Calculated properties

Crystal	Symmetry	System	Functional	Result
PtS₂	P3̄m1	+1% (0001) biaxial strain	PBE+D3(BJ)	elastic strain energy 2.536 meV atom⁻¹; direction-averaged in-plane stress σip (positive for tension) 2.381 GPa
SnZrO3	R3m	-0.5% biaxial strain in the (0001) plane	PBE+D3(BJ)-ATM	elastic strain energy 0.603 meV atom⁻¹; direction-averaged in-plane stress σip (positive for tension) -1.323 GPa
Al₃C₃Ti	P6₃/mmc	+2% (0001) biaxial strain	MACE-MPA-0 (machine-learned potential)	elastic strain energy 12.39 meV atom⁻¹; direction-averaged in-plane stress σip (positive for tension) 8.533 GPa
ordered MoSe₀.₅S₁.₅	-	atomically thin sheet, in-plane strain: +1.6%, biaxial	PET-OMat-S+D3(BJ) (machine-learned potential)	elastic strain energy 6.785 meV atom⁻¹; mean in-plane stress (σxx + σyy)/2 (negative in compression) 2.293 N/m
BeGeS3	R3m	-1.6% biaxial strain in the (0001) plane	DFT-LDA	elastic strain energy 7.481 meV atom⁻¹; direction-averaged in-plane stress σip (positive for tension) -4.420 GPa
NbAs	I41md	+3% biaxial strain in the (100) plane	GGA-PBE	elastic strain energy 22.44 meV atom⁻¹; direction-averaged in-plane stress σip (positive for tension) 6.597 GPa
brookite TiO2	Pbca	+1.2% biaxial strain in the (001) plane	rigid-ion Morse (force field)	elastic strain energy 3.473 meV atom⁻¹; direction-averaged in-plane stress σip (positive for tension) 4.348 GPa
monoclinic Li₂O₄S	-	-2.25% uniaxial strain parallel to [010]	r2SCAN+D3(BJ)	elastic strain energy 0.982 meV atom⁻¹; uniaxial stress (tension positive) -1.218 GPa